Computed values

r2SCAN meta-GGA gives Ti_{Hf}–O_{i} in orthorhombic HfO2 (hafnium dioxide) [Pca21] (charge +2, at a 3-fold site of O, C1 symmetry, local vibrational mode: the 2nd highest of 2, mainly a stretch of O-O) (remark: its lab check passed, but had no case like this) a harmonic frequency ω of 882 cm^-1, a harmonic vibrational wavenumber after ¹⁶O → ¹⁸O substitution of both defect O atoms of 857 cm^-1 and a harmonic LVM frequency (¹⁸O instead of ¹⁶O on one atom 1.48 Å away from the defect oxygen) of 858 cm^-1. r2SCAN meta-GGA gives N_{C}–Sn_{C} in cubic diamond (carbon) (charge -1, Cs symmetry, local vibrational mode: the only one, an asymmetric C-N-C stretch) a harmonic frequency ω of 1578 cm^-1 and a localised-mode wavenumber in the harmonic approximation for ¹⁵N rather than ¹⁴N on the defect's N site of 1549 cm^-1. rev-vdW-DF2 predicts that the band of the O-H stretch of weakly hydrogen-bonded OH bonded to Si (the lower in wavenumber of 2 such; one mode per cell) at the reacting site before the step O-SiMe3* + HfCl4 → O-HfCl3* + SiMe3Cl (earlier: SiMe3(NMe2) binds at O-H and loses NMe2 as HNMe2) on hydroxylated α-cristobalite SiO2(101) (single silanols, 4.9 OH/nm²) (in-plane cell area of 1.6 nm²) (remark: such values missed their lab check in r2SCAN+rVV10) has a harmonic frequency ω of 3542 cm^-1. DFT (PBEsol) predicts that the band of the up-and-down vibration of H bonded to three Mo (mixed with the in-plane vibration of H bonded to three Mo; one mode per cell) at the reacting site after the step Me* → CH2* + H* (earlier: Me is adsorbed alone) on bare Mo(110) (1.1 nm² cell) (remark: such values missed their lab check in r2SCAN+rVV10; the product may have lower forms) has a harmonic frequency ω of 1212 cm^-1. RPBE at r2SCAN's lattice predicts that Li_{Ga}–N_{O} in β-gallia [C2/m] (charge +3, at a 4-fold site of Ga and a 3-fold site of O, C1 symmetry, local vibrational mode: the 3rd highest of 3) (remark: its lab check passed, but had no case like this; may lie within the host's longitudinal optical band) has a harmonic frequency ω of 801 cm^-1. rev-vdW-DF2 predicts that the band of the bend of NH bonded to three Al (the 3rd highest in wavenumber of 4 such; 2 modes per cell) at the reacting site before the step N-H* + N-Hf(NH2)3* → (N)2Hf(NH2)2* + NH3 (earlier: HfCl4 binds at N-H and loses Cl as HCl, then NH3 replaces the grafted group's Cl with NH2, releasing HCl (three times)) on AlN(10-10) surface with each top-layer Al capped by one NH2 and each top-layer N by one H (in-plane cell area of 0.9 nm²) has an intensity-weighted band center in the harmonic approximation of 913 cm^-1. DFT (PBEsol) predicts that the band of the antisymmetric C-H stretch of CH3 bonded to Si (6 modes per cell) at the reacting site before the step SiMe3* → SiMe2* + Me* (earlier: SiMe3(NMe2) dissociates at its bond to NMe2) on bare Ir(111) (1.0 nm² cell) (remark: such values missed their lab check in r2SCAN+rVV10) has an intensity-weighted band center in the harmonic approximation of 3013 cm^-1. r2SCAN+rVV10 predicts that the band of the O-H stretch of weakly hydrogen-bonded OH bonded to three La (the higher in wavenumber of 2 such; one mode per cell) at the reacting site after the step O-HfCl3* + H2O → O-HfCl2(OH)* + HCl (earlier: HfCl4 binds at O-H and loses Cl as HCl) on hydroxylated h-La2O3(0001) slab carrying 10.0 OH groups per nm² (in-plane cell area of 1.2 nm²) (remark: such values missed their lab check in r2SCAN+rVV10; one of several forms of this termination; the product may have lower forms) has a harmonic frequency ω of 3733 cm^-1 and an ω_harm (D in place of H) of 2717 cm^-1.